Calculated properties

Q: What does evGW0@r²SCAN give for manganese tantalate (MnTa2O6) [C2/m]?
A: The calculated band gap is 4.52 eV.

Task: estimate the HSEsol result for TaC2 [P6/mmm].
Answer: calculated band gap 0.00 eV

Task: estimate the LAK result for SrRuGa3 [I4mm].
Answer: energy of formation -0.36 eV per atom

Task: estimate the PBEsol result for GaInCdSiO6 [R3].
Answer: elastic Debye temperature 494.8 K

Task: estimate the r²SCAN result for GaIr2Ta [I4/mmm].
Answer: lowest optical phonon at the zone centre (negative if imaginary) 112.1 cm⁻¹

Task: estimate the PBEsol+D3(BJ) result for epsilon1-copper germanide [Pmmn] ((010) biaxial strain, ε∥ = +3%, ε⊥ = 0).
Answer: calculated band gap 0.00 eV

Q: What does r²SCAN+SOC give for Y2HfTi3Ir4 [C222]?
A: The volume is 19.8 Å³ per atom.

Q: What does r²SCAN give for Sc4AsTe3 [Cmmm] (remark: without LO-TO splitting)?
A: The top optical phonon is 248 cm⁻¹.

Q: What does LDA give for SnSi5 [Imm2] (remark: doubtful: it includes the strain energy of another functional's geometry)?
A: The energy of formation is 0.07 eV per atom.

Task: estimate the HSE06 result for Ca2C4N4SeS3 [P1].
Answer: mean distance from Se to its nearest neighbour 1.775 Å

Task: estimate the PBEsol result for ZnMgTe2 [P-4m2] ((001)-plane biaxial strain: -0.75%) (remark: without LO-TO splitting).
Answer: top optical phonon 302 cm⁻¹

Q: What does HSE06 give for MoTa5 [P4/mmm]?
A: The density of states within about 0.4 eV of the Fermi level is 0.911 states/eV per atom and the highest zone-centre vibration of the computed cell is 224.8 cm⁻¹.